With ωB97X-D3(BJ), we obtain for InCl$_{3}$ + HBr → InBrCl$_{2}$ + HCl (gas-phase protonolysis) an In-Br distance (new bond, first product) of 2.41 Å, a Mayer bond order of the new In-Br bond in the first product of 1.08, a first product's Hirshfeld charge on indium of 0.63 e, a r_H–Cl (new bond in product 2) of 1.28 Å and a Mayer bond order of the new H-Cl bond in the second product of 0.99.